Simulation summary

According to r²SCAN+rVV10, TaNTe (space group R-3m) has a stiffness matrix element C<sub>11</sub> of 201 GPa, a stiffness matrix element C<sub>12</sub> of 95.9 GPa, a stiffness matrix element C<sub>13</sub> of 18.9 GPa, a stiffness matrix element C<sub>33</sub> of 55.1 GPa, a stiffness matrix element C<sub>44</sub> of 11.4 GPa and a stiffness matrix element C<sub>14</sub> of 1.6 GPa.
According to r2SCAN meta-GGA, BaIrCuZn (space group R3m) has a stiffness matrix element C<sub>11</sub> of 150 GPa, a stiffness matrix element C<sub>12</sub> of 74.8 GPa, a stiffness matrix element C<sub>13</sub> of 25.3 GPa, a stiffness matrix element C<sub>33</sub> of 105 GPa, a stiffness matrix element C<sub>44</sub> of 11.0 GPa and a stiffness matrix element C<sub>14</sub> of 0.4 GPa.
At the r²SCAN+rVV10 level, BaDyCuTe3 (space group Cmcm) shows a stiffness matrix element C<sub>11</sub> of 87.9 GPa, a stiffness matrix element C<sub>12</sub> of 31.1 GPa, a stiffness matrix element C<sub>13</sub> of 17.3 GPa, a stiffness matrix element C<sub>22</sub> of 59.5 GPa, a stiffness matrix element C<sub>23</sub> of 26.7 GPa and a stiffness matrix element C<sub>33</sub> of 88.0 GPa.
According to r2SCAN meta-GGA, orthorhombic Sc<sub>5</sub>As<sub>4</sub>Se (space group Immm) has a stiffness matrix element C<sub>11</sub> of 171 GPa, a stiffness matrix element C<sub>12</sub> of 33.9 GPa, a stiffness matrix element C<sub>13</sub> of 68.2 GPa, a stiffness matrix element C<sub>22</sub> of 210 GPa, a stiffness matrix element C<sub>23</sub> of 33.6 GPa and a stiffness matrix element C<sub>33</sub> of 169 GPa.
At the r2SCAN meta-GGA level, monoclinic CaMg<sub>3</sub>In<sub>2</sub> (space group C2/m) shows a stiffness matrix element C<sub>46</sub> of 0.7 GPa.
According to r2SCAN meta-GGA, orthorhombic Cu<sub>2</sub>MgF<sub>6</sub> (space group Pnnm) has a stiffness matrix element C<sub>11</sub> of 60.7 GPa, a stiffness matrix element C<sub>12</sub> of 31.1 GPa, a stiffness matrix element C<sub>13</sub> of 53.9 GPa, a stiffness matrix element C<sub>22</sub> of 96.7 GPa, a stiffness matrix element C<sub>23</sub> of 41.7 GPa and a stiffness matrix element C<sub>33</sub> of 178 GPa.
At the r²SCAN+U level, BaTmFe4O7 (space group P21) shows a stiffness matrix element C<sub>11</sub> of 157 GPa, a stiffness matrix element C<sub>12</sub> of 110 GPa, a stiffness matrix element C<sub>13</sub> of 78.9 GPa, a stiffness matrix element C<sub>22</sub> of 184 GPa, a stiffness matrix element C<sub>23</sub> of 105 GPa and a stiffness matrix element C<sub>33</sub> of 172 GPa.
At the r²SCAN+rVV10 level, monoclinic AgTe<sub>2</sub>S<sub>4</sub> (space group C2/m) shows a stiffness matrix element C<sub>44</sub> of 3.2 GPa, a stiffness matrix element C<sub>55</sub> of 7.7 GPa, a stiffness matrix element C<sub>66</sub> of 14.4 GPa, a stiffness matrix element C<sub>15</sub> of 5.1 GPa, a stiffness matrix element C<sub>25</sub> of 4.9 GPa and a stiffness matrix element C<sub>35</sub> of -0.3 GPa.
At the r2SCAN meta-GGA level, tetragonal Mg<sub>5</sub>Au<sub>3</sub> (space group I4/mcm) shows a stiffness matrix element C<sub>11</sub> of 135 GPa, a stiffness matrix element C<sub>12</sub> of 60.2 GPa, a stiffness matrix element C<sub>13</sub> of 34.1 GPa, a stiffness matrix element C<sub>33</sub> of 158 GPa, a stiffness matrix element C<sub>44</sub> of 18.4 GPa and a stiffness matrix element C<sub>66</sub> of 43.4 GPa.
According to r²SCAN+rVV10, (C6H8N2)(C6I2F4) (space group P-1) has a stiffness matrix element C<sub>24</sub> of -1.6 GPa, a stiffness matrix element C<sub>25</sub> of -1.4 GPa, a stiffness matrix element C<sub>26</sub> of -0.3 GPa, a stiffness matrix element C<sub>34</sub> of -4.3 GPa, a stiffness matrix element C<sub>35</sub> of -11.6 GPa and a stiffness matrix element C<sub>36</sub> of 3.1 GPa.
According to r2SCAN meta-GGA, K4IrO4 (space group C2/m) has a stiffness matrix element C<sub>44</sub> of 19.0 GPa, a stiffness matrix element C<sub>55</sub> of 19.9 GPa, a stiffness matrix element C<sub>66</sub> of 8.9 GPa, a stiffness matrix element C<sub>15</sub> of 8.7 GPa, a stiffness matrix element C<sub>25</sub> of 5.6 GPa and a stiffness matrix element C<sub>35</sub> of 14.7 GPa.
According to r2SCAN meta-GGA, orthorhombic SrAg<sub>4</sub>Au<sub>2</sub> (space group Cmmm) has a stiffness matrix element C<sub>44</sub> of 31.4 GPa, a stiffness matrix element C<sub>55</sub> of 33.3 GPa and a stiffness matrix element C<sub>66</sub> of 31.4 GPa.
According to r2SCAN meta-GGA, rhombohedral Dy<sub>2</sub>AuAl<sub>6</sub>Si<sub>4</sub> (space group R-3m) has a stiffness matrix element C<sub>11</sub> of 165 GPa, a stiffness matrix element C<sub>12</sub> of 62.0 GPa, a stiffness matrix element C<sub>13</sub> of 53.5 GPa, a stiffness matrix element C<sub>33</sub> of 156 GPa, a stiffness matrix element C<sub>44</sub> of 56.2 GPa and a stiffness matrix element C<sub>14</sub> of 13.8 GPa.
According to r2SCAN meta-GGA, monoclinic Y<sub>2</sub>Al<sub>3</sub>Si<sub>2</sub> (space group C2/m) has a stiffness matrix element C<sub>44</sub> of 91.0 GPa, a stiffness matrix element C<sub>55</sub> of 69.6 GPa, a stiffness matrix element C<sub>66</sub> of 70.2 GPa, a stiffness matrix element C<sub>15</sub> of 3.9 GPa, a stiffness matrix element C<sub>25</sub> of 3.6 GPa and a stiffness matrix element C<sub>35</sub> of 4.2 GPa.
At the r2SCAN meta-GGA level, rhombohedral ScTi<sub>2</sub>Cu<sub>6</sub> (space group R-3m) shows a stiffness matrix element C<sub>11</sub> of 235 GPa, a stiffness matrix element C<sub>12</sub> of 121 GPa, a stiffness matrix element C<sub>13</sub> of 75.9 GPa, a stiffness matrix element C<sub>33</sub> of 162 GPa, a stiffness matrix element C<sub>44</sub> of 35.3 GPa and a stiffness matrix element C<sub>14</sub> of 1.4 GPa.
At the r²SCAN+rVV10 level, triclinic NbS<sub>2</sub>BrCl (space group P-1) shows a stiffness matrix element C<sub>24</sub> of 0.0 GPa, a stiffness matrix element C<sub>25</sub> of -0.1 GPa, a stiffness matrix element C<sub>26</sub> of -12.0 GPa, a stiffness matrix element C<sub>34</sub> of -0.3 GPa, a stiffness matrix element C<sub>35</sub> of -0.4 GPa and a stiffness matrix element C<sub>36</sub> of -1.2 GPa.